crystal & space group & case & method & remark & result \\
\hline
La2 S1 Se2 & P$\bar{6}$m2, hexagonal & - & PET-OMat-S+D3(BJ) (machine-learned potential) & - & bulk modulus 50 GPa \\
ordered Cd$_{0.5}$Zn$_{0.5}$Te & P$\bar{4}$m2, tetragonal & -1% (001) biaxial strain & PBE & without LO-TO splitting & highest zone-center phonon frequency 164 cm⁻¹ \\
ordered Sc$_{0.6}$In$_{0.4}$N & R$\bar{3}$m, rhombohedral & - & PET-OMAD-S+D3(BJ) (machine-learned potential) & - & bulk modulus 199 GPa \\
ordered Sn$_{0.5}$Ge$_{0.5}$S$_{0.25}$Te$_{0.75}$ & Cm, monoclinic & - & TASK & doubtful & hole mass (harmonic mean over directions) 0.109 m_e \\